HISS gives an interstitial N2 molecule in amorphous InGaZnO4 (cooled at 3 K/ps) (Fermi level at the conduction band minimum, against N2 gas) (remark: a learned potential made the glass; not checked against measurements; without dispersion) a site-to-site spread (1σ) in formation energy next to voids for charge state 0 of 0.26 eV.